DFT results

Compound & System & Method & Remark & Result \\
\hline
clean copper (111) surface & reaction [C6H6N]* + Cu(hfac)2 → hfac* + [C6H6N]Cu(hfac) (Cu(hfac)2 = bis(hexafluoroacetylacetonato)copper) at a full inhibitor layer of aniline (bound by aniline → C6H6N* + ½ H2; 5.4 per nm²), less one molecule per cell,, supercell area 1.48 nm², p_gas = 10 Pa & transition-state theory on optB88-vdW//r²SCAN+rVV10 & not checked against measurements; a surface atom is drawn up, over an unknown barrier; no saddle was found; the products lie above the transition state; with estimated vibrations & log10 of the probability of reaction per gas-surface collision at 250 °C -18.1 \\
bare TiN(100) & reaction Ru(EtCp)2 → C14H17Ru* + H* (by C-H scission, on the surface's metal atoms; Ru(EtCp)2 = bis(ethylcyclopentadienyl)ruthenium) at a full inhibitor layer of octylphosphonic acid (bound by OctPO3H2 → PC8H18O3* + ½ H2; 5.0 per nm²), 1.78 nm² cell, gas at 10 Pa & transition-state theory on r²SCAN+rVV10 & not checked against measurements; from a constrained structure, not a true saddle; with estimated vibrations & log10 of the probability of reaction per gas-surface collision at 250 °C -30.6 \\
amorphous Al2O3 with 7.2 OH per nm² & reaction [C6H5N]H* + MoO2(acac)2 → [C6H5N]MoO2(acac)* + Hacac (MoO2(acac)2 = bis(acetylacetonato)dioxomolybdenum) at a full inhibitor layer of aniline (bound by aniline + OH* → C6H6N* + H2O; 4.5 per nm²), 1.11 nm² cell, gas at 10 Pa & transition-state theory on HSE06-D3(BJ)//r²SCAN+rVV10 & not checked against measurements; from a constrained structure, not a true saddle; one patch of a glass that a learned potential made; the slab has a lower form; with estimated vibrations & log10 of the probability of reaction per gas-surface collision at 250 °C -46.3 \\
amorphous HfO2 surface with an OH density of 6.7 nm⁻² & reaction O-H* + GaCl3 → O-GaCl2* + HCl, supercell area 1.19 nm², p_gas = 10 Pa & transition-state theory on r²SCAN+rVV10 & this method missed its lab check on sticking probabilities; a lower path may exist; an upper limit; one patch of a glass that a learned potential made; the products lie above the transition state; the saddle covers only an earlier part of the step; with estimated vibrations & log10 of the probability of reaction per gas-surface collision at 250 °C 0.0 \\
W(110), with half a layer of O in threefold hollows (2×1) & reaction MoCl5 → MoCl4* + Cl*, 1.13 nm² cell, gas at 10 Pa & transition-state theory on rev-vdW-DF2//r²SCAN+rVV10 & this method missed its lab check on sticking probabilities; an upper limit; no saddle was found & log10 of the probability of reaction per gas-surface collision at 250 °C 0.0 \\
methylated amorphous SiO2 (a model of SiOCH), with 2.8 Si-CH3 and 1.4 OH per nm² & reaction O-H* + Mn(iPr-amd)2 → O-Mn(iPr-amd)* + HiPr-amd (Mn(iPr-amd)2 = bis(N,N'-diisopropylacetamidinato)manganese), 1.45 nm² cell, gas at 10 Pa & transition-state theory on r²SCAN+rVV10 & this method missed its lab check on sticking probabilities; an upper limit; no saddle was found; one patch of a glass that a learned potential made; the slab may have a lower form & log10 of the probability of reaction per gas-surface collision at 250 °C 0.0 \\
amorphous MoO3 with 4.1 × 10¹⁴ OH/cm² (model of Mo native oxide) & reaction Ru(tmm)(CO)3 → Ru(tmm)(CO)2* + CO (Ru(tmm)(CO)3 = tricarbonyl(trimethylenemethane)ruthenium) at a full inhibitor layer of acetic acid (bound by AcOH + OH* → C2H3O2* + H2O; 4.1 per nm²), supercell area 1.46 nm², p_gas = 10 Pa & transition-state theory on HSE06-D3(BJ)//r²SCAN+rVV10 & not checked against measurements; from a constrained structure, not a true saddle; one patch of a glass that a learned potential made; the reference layer relaxed to a lower form; with estimated vibrations & log10 of the probability of reaction per gas-surface collision at 250 °C -15.2 \\
clean molybdenum (110) surface & reaction MoO2Cl2 → MoO2Cl* + Cl* at a full inhibitor layer of benzenethiol (bound by PhSH → C6H5S* + ½ H2; 2.0 per nm²), less one molecule per cell,, supercell area 1.54 nm², p_gas = 10 Pa & transition-state theory on optB88-vdW//r²SCAN+rVV10 & not checked against measurements; an upper limit; with estimated vibrations & log10 of the probability of reaction per gas-surface collision at 400 °C 0.0 \\
hydroxylated h-La2O3(0001) with 10.0 OH nm⁻² & reaction MoCl5 → MoCl4* + Cl* at a full inhibitor layer of aniline (bound by aniline + OH* → C6H6N* + H2O; 3.3 per nm²), less one molecule per cell,, supercell area 1.20 nm², p_gas = 10 Pa & transition-state theory on rev-vdW-DF2//r²SCAN+rVV10 & not checked against measurements; a surface atom is drawn up, over an unknown barrier; from a constrained structure, not a true saddle; other bonds change too; the slab has a lower form; the surface has many forms, and lower ones may exist; with estimated vibrations & log10 of the probability of reaction per gas-surface collision at 400 °C 0.0 \\